Simulation summary

* intermetallic AuZnGa2 [#63], lattice fixed to that of CuZnGa2: HISS computed E_gap 0.0 eV
* CdPb3Zn4Se8 (cadmium lead zinc selenide) [#156]: r²SCAN computed lowest direct band-gap energy E_dir 0.899 eV